Calculated properties

compound & space group & system & functional & remark & result \\
\hline
AgCoLa2 & No. 11 & -1.5% [010] uniaxial strain & PET-OMat-S (machine-learned potential) & doubtful: it relaxed to a cell whose proportions differ from the given one's by over 8% & E(ε) − E(0) 0.314 meV atom⁻¹; longitudinal stress in uniaxial tension (+) or compression (−) -0.274 GPa \\
ordered Sb2AsTe0.5S1.5 & No. 8 & +0.8% [010] uniaxial strain & r²SCAN+D3(BJ) & - & E(ε) − E(0) 0.345 meV atom⁻¹; longitudinal stress in uniaxial tension (+) or compression (−) 0.534 GPa \\
Hf2Ge & No. 140 & -1.6% isotropic strain within the (110) plane & r²SCAN+SOC & doubtful & E(ε) − E(0) 9.337 meV atom⁻¹ \\
Ir3Co & No. 221 & -1.2% isotropic strain within the (001) plane & PET-OMAD-S (machine-learned potential) & - & E(ε) − E(0) 8.123 meV atom⁻¹; mean in-plane normal stress in the tension-positive convention -8.402 GPa \\
Nb2C & No. 164 & +2.25% isotropic strain within the (10-10) plane & MACE-MPA-0 (machine-learned potential) & - & E(ε) − E(0) 8.488 meV atom⁻¹; mean in-plane normal stress in the tension-positive convention 3.024 GPa \\
ordered Cd0.5Hg0.5S & No. 160 & +1.5% isotropic strain within the (10-10) plane & Stillinger-Weber (force field) & - & E(ε) − E(0) 4.136 meV atom⁻¹; mean in-plane normal stress in the tension-positive convention 1.745 GPa \\
ordered In0.25Ga0.25Al0.5Sb & No. 16 & shear strain of +3.38% between the [010] and [100] directions & PET-MAD-S 1.6 (machine-learned potential) & - & E(ε) − E(0) 1.945 meV atom⁻¹; shear stress component 0.758 GPa \\
In4Se3 & No. 58 & shear strain of +3.6% between the [010] and [001] directions & GGA-PBEsol & - & E(ε) − E(0) 3.209 meV atom⁻¹; shear stress component 1.053 GPa \\
ordered ZrIn0.5Al0.25Ga0.25 & No. 65 & -2% isotropic strain within the (001) plane & r²SCAN+D3(BJ) & doubtful & E(ε) − E(0) 11.54 meV atom⁻¹ \\
PtNa2C6N6 & No. 162 & +1.5% (0001) biaxial strain, out-of-plane dimension fixed & r²SCAN & - & E(ε) − E(0) 0.495 meV atom⁻¹; mean in-plane normal stress in the tension-positive convention 0.587 GPa \\
chalcopyrite SnZnAs2 & - & -0.75% isotropic strain within the (001) plane & N12 & - & E(ε) − E(0) 0.868 meV atom⁻¹; mean in-plane normal stress in the tension-positive convention -0.679 GPa \\
TaZr5Ge4 & No. 83 & -2% isotropic strain within the (001) plane & r²SCAN & - & E(ε) − E(0) 14.43 meV atom⁻¹; mean in-plane normal stress in the tension-positive convention -6.175 GPa \\
PbSnTe2 & P4/mmm & -2.25% biaxial strain in the (001) plane, other dimensions held & MS-PBEl & - & E(ε) − E(0) 13.77 meV atom⁻¹; mean in-plane normal stress in the tension-positive convention -3.170 GPa \\
CdI2-type SiS2 & No. 164 & shear strain of +4.5% between the [0001] and [11-20] directions & r²SCAN+D3(BJ) & - & E(ε) − E(0) 1.195 meV atom⁻¹; shear stress component 0.466 GPa \\
Al5In2Sb6As & No. 160 & -3% isotropic strain within the (0001) plane & GGA-PBEsol & - & E(ε) − E(0) 19.09 meV atom⁻¹; mean in-plane normal stress in the tension-positive convention -3.540 GPa \\
Li14P2N6O3 & P-3 & +2.4% biaxial strain in the (0001) plane, other dimensions held & GGA-PBEsol & - & E(ε) − E(0) 5.749 meV atom⁻¹; mean in-plane normal stress in the tension-positive convention 4.687 GPa \\
VCrPt6 & P4/mmm & +1.5% biaxial strain in the (001) plane & r²SCAN & doubtful & E(ε) − E(0) 7.000 meV atom⁻¹ \\
VMn3Ag3S8 & No. 166 & +1.5% (0001) biaxial strain, out-of-plane dimension fixed & SevenNet-l3i5 (machine-learned potential) & - & E(ε) − E(0) 3.766 meV atom⁻¹; mean in-plane normal stress in the tension-positive convention 2.095 GPa \\
Ta2Sr2O7 & No. 36 & -0.75% [010] uniaxial strain & GGA-PBEsol & - & E(ε) − E(0) 0.448 meV atom⁻¹; longitudinal stress in uniaxial tension (+) or compression (−) -1.074 GPa \\
SnSi5N8 & Pm & +6.75% shear strain between [010] and [001] & PET-OMat-S (machine-learned potential) & - & E(ε) − E(0) 14.42 meV atom⁻¹; shear stress component 5.856 GPa \\
Ga7N2P5 & No. 119 & +1.5% [001] uniaxial strain & GGA-PBEsol & - & E(ε) − E(0) 1.227 meV atom⁻¹; longitudinal stress in uniaxial tension (+) or compression (−) 1.569 GPa \\
Sc3Hf2ZrRu3Ir3 & Imm2 & -0.75% biaxial strain in the (010) plane & MACE-MPA-0 (machine-learned potential) & - & E(ε) − E(0) 1.871 meV atom⁻¹; mean in-plane normal stress in the tension-positive convention -2.383 GPa \\
TaLa2LiO6 & No. 14 & shear strain of +3.6% between the [100] and [010] directions & GGA-PBEsol & - & E(ε) − E(0) 2.460 meV atom⁻¹; shear stress component 1.723 GPa \\
sigma-AlTa2 & - & -1.2% isotropic strain within the (001) plane & SevenNet-0 (machine-learned potential) & - & E(ε) − E(0) 3.727 meV atom⁻¹; mean in-plane normal stress in the tension-positive convention -2.945 GPa \\
stannite CdCu2SiTe4 & No. 121 & -1.2% isotropic strain within the (110) plane & PET-OMat-S (machine-learned potential) & - & E(ε) − E(0) 2.097 meV atom⁻¹; mean in-plane normal stress in the tension-positive convention -1.001 GPa \\
2H-WS2 & No. 194 & shear strain of +3.6% between the [11-20] and [1-100] directions & PET-OMat-S+D3(BJ) (machine-learned potential) & - & E(ε) − E(0) 6.698 meV atom⁻¹; shear stress component 3.372 GPa \\
ordered Hf0.5Ti0.5GeO4 & No. 44 & +1.5% isotropic strain within the (001) plane & PET-OMat-S (machine-learned potential) & - & E(ε) − E(0) 4.554 meV atom⁻¹; mean in-plane normal stress in the tension-positive convention 4.393 GPa \\
ordered W0.75Mo0.25O3 & No. 47 & +0.8% isotropic strain within the (010) plane & GGA-PBEsol & - & E(ε) − E(0) 2.189 meV atom⁻¹; mean in-plane normal stress in the tension-positive convention 3.425 GPa \\
AlRuCrHf & No. 216 & +0.8% isotropic strain within the (111) plane & SevenNet-0 (machine-learned potential) & - & E(ε) − E(0) 1.300 meV atom⁻¹; mean in-plane normal stress in the tension-positive convention 1.727 GPa \\
ordered Hf0.5Ti0.5O2 & No. 113 & +0.8% isotropic strain within the (001) plane & GGA-PBEsol & - & E(ε) − E(0) 1.455 meV atom⁻¹; mean in-plane normal stress in the tension-positive convention 2.877 GPa \\
PtS & No. 84 & +1% isotropic strain within the (100) plane & r²SCAN & - & E(ε) − E(0) 2.420 meV atom⁻¹; mean in-plane normal stress in the tension-positive convention 2.267 GPa \\
GaCdSbS & No. 160 & -1.5% isotropic strain within the (11-20) plane & r²SCAN & - & E(ε) − E(0) 4.576 meV atom⁻¹; mean in-plane normal stress in the tension-positive convention -1.670 GPa \\